Simulation summary

## HfNbTa4C4 (space group C2/m)
PET-OMat-S (machine-learned potential) results
volume: 13.2 Å^3/atom

## ZrNbMo2N4 (space group P2/m), -0.75% biaxial strain in the (001) plane
rev-vdW-DF2 results
electronic density of states near the Fermi level (within about 0.2 eV): 0.311 states/eV per atom